Computed values

r²SCAN+rVV10 gives LiCu2TaSe4 (I-42m) a V/N of 22.2 Å³ per atom.